Calculations on LaAgIn5 in #123 with hybrid DFT (HSE06) yield a volume per atom of 26.0 Å³/atom.